DFT-PBEsol predicts that Sn substituting for Ga in La2InGa (space group P4/mmm) (1 in 8) has a substitution energy of -0.34 eV.